Relaxed structures from a DFT study of the aqueous cleavage of the Si-O bond of Si(OH)-O at a corner of the cube Si8O12, whose other corners bear H (a cluster model of SiO2) by HF2⁻; 3 further explicit waters

They can include metastable forms and fragments. Learned potentials proposed many of the starting structures.

The reactants' complex (2 F, 15 H, 16 O and 8 Si atoms, charge -1, singlet), relaxed in B3LYP-D4 in a continuum of water:
41
pbc="F F F"
O -2.654 -1.772 1.053
Si -1.764 -0.584 0.436
O -2.772 0.585 -0.083
Si -3.002 2.065 -0.721
O -2.227 3.172 0.193
Si -0.838 3.755 0.817
O 0.204 4.07 -0.398
Si 1.077 3.564 -1.68
O 0.064 2.951 -2.802
Si -1.094 1.873 -3.203
O -2.385 2.097 -2.231
O -0.521 0.365 -2.995
Si 0.159 -0.78 -2.044
O 1.555 -0.184 -1.443
Si 2.322 0.923 -0.529
O 2.112 2.399 -1.199
O 1.681 0.939 0.969
Si 0.403 1.117 1.964
O -0.183 2.633 1.803
O -0.756 0.054 1.548
O -0.859 -1.107 -0.816
F 1.754 -3.468 -0.848
F -0.146 -4.666 -0.446
O 0.778 -2.527 3.159
O 2.717 -2.218 1.263
O -1.25 -3.823 1.835
H -2.158 -2.595 1.374
H -4.429 2.374 -0.764
H -1.107 4.978 1.568
H 1.822 4.686 -2.244
H -1.488 2.072 -4.596
H 0.406 -1.969 -2.848
H 3.748 0.619 -0.463
H 0.815 0.9 3.348
H 0.794 -4.065 -0.652
H 1.508 -2.415 2.498
H 1.166 -3.054 3.874
H 2.375 -2.68 0.456
H 3.519 -2.704 1.507
H -0.841 -4.173 1.007
H -0.505 -3.406 2.334

The products' complex (2 F, 15 H, 16 O and 8 Si atoms, charge -1, singlet), relaxed in B3LYP-D4 in a continuum of water:
41
pbc="F F F"
O -2.224 -0.89 2.173
Si -1.621 0.534 1.761
O -0.168 0.827 2.412
Si 1.235 1.659 2.312
O 1.017 2.939 1.325
Si 0.847 3.557 -0.174
O 2.096 3.065 -1.099
Si 2.811 1.825 -1.884
O 3.312 0.722 -0.791
Si 2.897 -0.242 0.462
O 2.384 0.683 1.701
O 1.673 -1.205 -0.003
Si 0.934 -2.147 -1.116
O 0.694 -1.28 -2.483
Si 0.417 0.191 -3.12
O 1.725 1.138 -2.886
O -0.872 0.867 -2.382
Si -1.503 1.725 -1.155
O -0.545 3.002 -0.821
O -1.565 0.762 0.16
O -0.516 -2.618 -0.562
F -2.637 1.631 2.352
F -0.896 -2.941 1.881
O -2.898 -2.014 -1.817
O 1.339 -2.503 3.258
O -4.461 -1.489 0.443
H 0.508 -2.653 2.745
H 1.635 2.115 3.64
H 0.819 5.015 -0.11
H 3.953 2.319 -2.648
H 4.065 -1.012 0.886
H 1.8 -3.285 -1.454
H 0.154 0.066 -4.551
H -2.836 2.195 -1.524
H -0.663 -2.785 0.432
H -1.674 -1.756 2.075
H -2.744 -1.236 -2.373
H -2.025 -2.205 -1.401
H 1.253 -1.603 3.603
H -3.773 -1.322 1.116
H -3.946 -1.65 -0.38

An intermediate (2 F, 15 H, 16 O and 8 Si atoms, charge -1, singlet), relaxed in B3LYP-D4 in a continuum of water:
41
pbc="F F F"
O 2.929 1.094 -0.066
Si 1.273 0.888 -0.265
O 0.257 2.193 -0.402
Si -1.121 2.942 -0.738
O -1.945 3.221 0.653
Si -2.412 2.493 2.037
O -3.631 1.456 1.697
Si -4.105 0.103 0.923
O -3.75 0.234 -0.662
Si -2.736 0.537 -1.904
O -2.058 2.003 -1.702
O -1.567 -0.598 -1.93
Si -0.528 -1.549 -1.102
O -1.332 -2.252 0.14
Si -1.851 -1.913 1.654
O -3.308 -1.177 1.546
O -0.797 -0.923 2.388
Si -0.015 0.504 2.617
O -1.168 1.674 2.683
O 1.06 0.794 1.469
O 0.672 -0.665 -0.477
F 1.568 0.974 -1.986
F 4.586 -2.623 0.116
O 2.773 -0.983 -3.385
O 2.098 -2.475 1.351
O 4.519 -0.718 -1.32
H 3.995 -0.015 -0.854
H -0.895 4.225 -1.405
H -2.894 3.503 2.978
H -5.544 -0.085 1.096
H -3.478 0.509 -3.162
H -0.024 -2.597 -1.991
H -1.998 -3.155 2.41
H 0.638 0.452 3.93
H 2.22 -0.299 -2.945
H 2.244 -1.794 -3.357
H 3.178 1.111 0.87
H 2.978 -2.558 0.934
H 1.636 -1.812 0.809
H 4.559 -1.791 -0.523
H 3.972 -0.928 -2.122
